- orthorhombic AcGaO (Cmcm): DFT-r2SCAN theoretical electronic band gap 0.00 eV